Task: estimate the r2SCAN+rVV10 result for the Co(0001)/β-gallia-structured Ga2O3(100) interface.
Answer: interface spacing 2.24 Å